We ran r²SCAN on the lithium silver plutonium fluoride LiAgPuF6 in P-31c, No. 163 and found that its electron effective mass mn* (density of states) is 19 m0, its Nc at 300 K is 2.2e+21 per cm³, its energy offset of the next same-spin conduction band is 0.00 eV, its energy offset to the CBM of the other spin channel is 0.99 eV, its hole effective mass is 15 m0 and its hole DOS mass mdh is 11 m0.